Simulation summary

compound & space group & case & method & result \\
\hline
triclinic KNaZnB2O5 & No. 2 & - & DFT (r2SCAN) & ρ 3.04 g/cc; decomposition energy (negative if stable) 26 meV atom⁻¹; crystal binding energy relative to isolated atoms 5.24 eV per atom \\
Ir3Cu3Ga8 & Pm-3m & (110) surface & DFT (r2SCAN) & surface formation energy 0.81 J/m^2 \\
orthorhombic Cs2MgZn2Te4 & No. 72 & - & hybrid DFT (HSE06) & calculated electronic band gap 3.03 eV \\
TlYMgS3 & Cmcm & - & r2SCAN+rVV10 & ρ 4.58 g/cc; decomposition energy (negative if stable) 115 meV atom⁻¹; crystal binding energy relative to isolated atoms 4.57 eV per atom \\